Simulation summary

Formula; Space group; System; Method; Result
Al1 Eu2 Zn7; P4̄m2, no. 115; ε_[110] = +2%, uniaxial; r2SCAN; magnetic moment 1.4 Bohr magnetons per atom
Pt4 Rh1 V3; Amm2, no. 38; pressure: 16 GPa; PBEsol; theoretical bandgap 0.0 eV